Simulation summary

| crystal | space group | system | experimental value | theory | remark | result |
|---|---|---|---|---|---|---|
| ordered Si0.5Ge0.5 | R-3m | (11-20) in-plane biaxial strain of -1.5%, no out-of-plane cell relaxation | - | PBE | - | total energy per atom referenced to zero strain 6.115 meV/atom; mean in-plane stress σ_∥ (positive = tensile) -3.021 GPa |
| ordered CdS0.5Se0.5 | P4/mmm | - | - | r2SCAN+rVV10 | - | Hill shear modulus 37.87 GPa; Hill Young's modulus E_H 98.05 GPa; VRH Poisson's ratio 0.295 |
| Li12MoN8Re | P-4m2 | - | - | PET-OMat-S (machine-learned potential) | without LO-TO splitting | highest phonon wavenumber at q = 0 (without LO–TO splitting) 848 cm-1 |
| Ca3Ga | Fm-3m | pressure: 4 GPa | - | r²SCAN | - | lattice parameter along the a axis 7.535 angstrom; mass density 2.949 g/cc; average nearest-neighbor distance 3.263 angstrom; shortest bond length from Ca to its first coordination sphere 3.263 angstrom; first-shell Ca bond distance (max.) 3.263 angstrom; volume change -11.77 % |
| InO3Sc | Cm | - | - | PBE | doubtful | directionally averaged hole effective mass (harmonic mean) 2.671 mₑ |
| In3N6Sc2Y | Cm | ε_biax = -1.2% in the (001) plane | - | PBE | doubtful | directionally averaged hole effective mass (harmonic mean) 0.542 mₑ |
| ordered SnS1.75Se0.25 | Pm | +3% [100] uniaxial strain, lateral dimensions fixed | - | PBE+D3(BJ) | - | average nearest-neighbor distance 2.600 angstrom; shortest bond length from Sn to its first coordination sphere 2.589 angstrom; first-shell Sn bond distance (max.) 2.730 angstrom |
| O9ReW2 | Cmmm | - | - | PBEsol | - | D(E) averaged from about 0.4 eV below to about 0.4 eV above E_F 0.135 states/eV per atom |
| Co5CuPt2 | P3m1 | ε_biax = +1% in the (0001) plane | - | PBEsol | - | volume per atom 12.1 Å³ per atom |
| Fe3O6Te | R3 | - | - | HSEsol | - | net spin moment 0.40 μB/atom |
| AsCoMn | P4/nmm | - | - | PBE | doubtful | D(E) averaged from about 0.2 eV below to about 0.2 eV above E_F 0.380 states/eV per atom; degree of spin polarisation around E_F -22.12 % |
| AlMo6Pt | P-4m2 | - | - | PBEsol | - | volume per atom 15.1 Å³ per atom |
| VAl | P-6m2 | +3% biaxial strain in the (0001) plane | - | PBEsol | - | volume per atom 14.8 Å³ per atom |
| cubic BaO3Ti | - | +1% [110] uniaxial strain, lateral dimensions fixed | - | vdW-DF-cx | - | total energy per atom referenced to zero strain 1.312 meV/atom; σ_uniaxial (tensile > 0) 3.330 GPa |
| MgS2 | P6_3/mmc | - | - | PBE | - | theoretical band-gap energy 0.95 eV |
| ordered Hf0.25Zr0.75O2 | I-42m | - | - | PET-MAD-S 1.6 (machine-learned potential) | - | volume per atom 11.3 Å³ per atom |
| ErZn5 | P6/mmm | -1% uniaxial deformation along [0001] | - | PBE | doubtful: the cells may be in different spin or electronic states, so their differences needn't come from the stated change | net spin moment 0.43 μB/atom |
| KCd13 | Fm-3c | - | a = 13.81 Å (cF112) | PBEsol | - | lattice parameter along the a axis 13.71 angstrom; mass density 7.736 g/cc; average nearest-neighbor distance 2.936 angstrom |
| AgAuMgSn | F-43m | - | - | PBE | doubtful | ⟨v_F⟩ 9.031 10⁵ m/s |
| Y3Al4N7 | C2/m | - | - | PBEsol | - | directionally averaged hole effective mass (harmonic mean) 0.595 mₑ |
| ordered Ga0.5Al0.5Sb | P-4m2 | - | - | HSE06@PBE | - | theoretical direct band gap 1.140 eV |
| ordered Sn0.25Ge0.75 | P3m1 | ε_biax = +0.5% in the (11-20) plane | - | r²SCAN | - | out-of-plane strain normal to (11-20) -0.238 % |
| WTe2 | - | sheet | - | AM05 | doubtful | E_vac − E_F 3.84 eV |
| La2NiSnO6 | P21/c | +1% biaxial strain in the (001) plane | - | PBE | - | maximum spin magnetic moment on a single atom 1.549 μ_B; total energy per atom referenced to zero strain 1.720 meV/atom; mean in-plane stress σ_∥ (positive = tensile) 2.067 GPa |